Calculated properties

At the rev-vdW-DF2 level, the reaction N2H4* → NH2NH* + H* on Rh(211) precovered with 5.6 Cl per nm² (1.07 nm² cell) (remark: this method missed its lab check on clean surfaces' barriers; the layer rearranges into a higher form than its reference, and a lower one may exist; any barrier to entering the layer is left out) shows a transition-state level on the energy profile, with the gas-phase reactant as zero of -0.79 eV. At the r2SCAN+rVV10//rev-vdW-DF2 level, CH₃CH₂OH* → CH₃CHOH* + H* on Ir(111) already carrying 2.9 × 10¹⁴ PF₃/cm² (lateral cell area: 1.03 nm²) (remark: the same calculation in rev-vdW-DF2 missed its lab check on clean surfaces' barriers; any barrier to entering the layer is left out) shows a transition-state level on the energy profile, with the gas-phase reactant as zero of -0.32 eV.